[r²SCAN] Y2ScRhGa3Ge2 in Amm2: average Bader charge of Y = 1.60 e, average Bader charge of Sc = 1.53 e, average Bader charge of Rh = -1.37 e, average Bader charge of Ga = -0.09 e, average Bader charge of Ge = -1.55 e
[r²SCAN+U+rVV10] CaAg2MnBr6 in R-3, rhombohedral: average Bader charge of Ag = 0.51 e, average Bader charge of Ca = 1.56 e, average Bader charge of Mn = 1.38 e, average Bader charge of Br = -0.66 e
[r²SCAN+U] MnGaF5·2H2O in Imma, orthorhombic: average Bader charge of Mn = 1.67 e, average Bader charge of Ga = 2.22 e, average Bader charge of O = -1.26 e, average Bader charge of H = 0.64 e, average Bader charge of F = -0.79 e
[r²SCAN] Fe3Ni2 in Pmna, orthorhombic: average Bader charge of Fe = 0.19 e, average Bader charge of Ni = -0.28 e
[r²SCAN] NaAlAs2O7 in P21/c, monoclinic: average Bader charge of Na = 0.90 e, average Bader charge of Al = 2.62 e, average Bader charge of As = 2.87 e, average Bader charge of O = -1.32 e
[r²SCAN] SrPdAlSi2 in I-4m2, tetragonal: average Bader charge of Sr = 1.33 e, average Bader charge of Pd = -0.89 e, average Bader charge of Al = 1.78 e, average Bader charge of Si = -1.11 e
[r²SCAN] Mg8Zn3Ga2 in Cmmm, orthorhombic: average Bader charge of Mg = 1.45 e, average Bader charge of Zn = -1.88 e, average Bader charge of Ga = -2.96 e
[r²SCAN] Ce2IrIn8 in P4/mmm, tetragonal: average Bader charge of Ce = 1.22 e, average Bader charge of Ir = -1.37 e, average Bader charge of In = -0.13 e
[r²SCAN+rVV10] C13H16Cl3NO7 in P-1: average Bader charge of C = 0.66 e, average Bader charge of H = 0.10 e, average Bader charge of O = -1.20 e, average Bader charge of N = -1.30 e, average Bader charge of Cl = -0.16 e
[r²SCAN+rVV10] GaGeAsS in P3m1, trigonal: average Bader charge of Ga = 0.99 e, average Bader charge of Ge = 0.23 e, average Bader charge of As = -0.32 e, average Bader charge of S = -0.89 e
[r²SCAN+rVV10] CsRbIn2I6 in R3, rhombohedral: average Bader charge of Cs = 0.85 e, average Bader charge of Rb = 0.87 e, average Bader charge of In = 0.93 e, average Bader charge of I = -0.60 e
[r²SCAN+U+rVV10] Cr2MoO8 in Cm, monoclinic: average Bader charge of Cr = 2.17 e, average Bader charge of Mo = 2.90 e, average Bader charge of O = -0.90 e